First-principles data

Compound; Symmetry; Theory; Remark; Result
triclinic In2Nb2O7; P1; r²SCAN; -; computed band gap 1.73 eV
orthorhombic CaSnO3(010)/tetragonal CuGaS2(101) interface; -; r²SCAN+rVV10; -; "W_sep 0.795 J/m²; smallest cross-interface atomic separation 1.87 Å; interface dipole (ID) -0.920 eV"
P63/mmc Li3P(10-10) on P63/mmc MoSe2(0001); -; r²SCAN+rVV10 with HSE06 band edges; -; "valence band offset E_v(Li3P) − E_v(MoSe2) 0.703 eV; conduction band offset E_c(Li3P) − E_c(MoSe2) 0.587 eV"
R-3m RbNdO2(10-14) on Pm-3m LaAlO3(100); -; r²SCAN+rVV10 with HSE06 band edges; 4f levels left out; "valence band offset E_v(RbNdO2) − E_v(LaAlO3) -0.137 eV; conduction band offset E_c(RbNdO2) − E_c(LaAlO3) -0.217 eV"
PbWO4(001) with a Ni(001) overlayer; -; r²SCAN+rVV10; this method failed a lab check: a work of adhesion's change between two substrates; "W_sep 1.36 J/m²; W_ad (capped at 2γ_metal) 1.36 J/m²; contact angle 122 deg"
I4/mmm Ba2ZnN2(101) on P61 In2Se3(10-10); -; r²SCAN+rVV10; -; "W_sep 1.11 J/m²; smallest cross-interface atomic separation 2.11 Å; interface dipole (ID) -2.84 eV"
polar orthorhombic hafnia-type HfO2(110) with a Pd(001) overlayer; -; r²SCAN+rVV10; -; interface distance d_int 2.08 Å
orthorhombic YGe(001)/hexagonal Ru(10-10) interface; -; r²SCAN+rVV10; -; "W_sep 3.43 J/m²; smallest cross-interface atomic separation 2.49 Å; work function difference (YGe minus Ru) -1.60 eV"